Simulation summary

formula  symmetry  case  method  remark  average electron effective mass [m0]
Ti₃Pt₂NiSi₃  Imm2, No. 44  -  r²SCAN  -  1.51
CdSiO₃  P2₁/c, No. 14  -2% strain applied along the [010] axis  HSEsol  -  0.38
CaTiIrGa  F4̄3m, No. 216  -  LDA  -  0.97
CsMg3CdSb3  Pmm2  -  GGA-PBEsol  -  0.22
C₅H₅ClIN  P2₁/m, No. 11  -0.75% strain applied along the [001] axis  r2SCAN+D4  doubtful  2.83
CaPb₃Ge₂O₈  C2, No. 5  -  r²SCAN  -  1.28
Cu2MnHfS4  I-42m  +2% biaxial strain in the (010) plane  GGA-PBEsol  -  1.05
AsInPbCl₆  P312, No. 149  using the ScInPbCl₆ cell parameters  r²SCAN  doubtful  0.76
SnS₂  -  2D sheet, -1.2% in-plane biaxial strain  GGA-PBEsol  -  0.36
α-CdP₂  -  under an applied pressure of 4 GPa  r²SCAN  -  0.49
Ba₃SnO₅  P4̄3m, No. 215  -  LDA  -  0.40
C5H4P2O3Se2  P-1  -  HSE06+D3  doubtful  2.50